the aqueous cleavage of the Si-O bond of Si(CH3)(OH)2-OSiH3 (a cluster model of a low-k organosilicate) by HF2⁻ with NH4⁺, 3 further explicit waters, etchant at 1 mol/L, its parts already together, associative path by ωB97M-V/C-PCM//B3LYP-D4 (remark: this method missed its lab check) -> Gibbs energy barrier at 25 °C (largest rise from the reactants or any minimum reached first) 79.8 kJ/mol, log10 of the Eyring rate per bond in s⁻¹ (25 °C, 1 mol/L of preassociated etchant) -1.2
methylated a-SiO2 slab modeling SiOCH, bearing 2.8 Si-CH3 groups and 1.4 OH groups per nm², reaction O-H* + PH2(tBu) → O-PH(tBu)* + H2 (PH2(tBu) = (tert-butyl)phosphine), in-plane cell area 1.45 nm² by ωB97M-V//r²SCAN+rVV10 (remark: r2SCAN+rVV10 missed its lab check on barriers; one patch of a glass that a learned potential made; the slab may have a lower form) -> activation barrier (from the adsorbed state) 3.04 eV, transition-state energy (relative to the separated reactants) 2.36 eV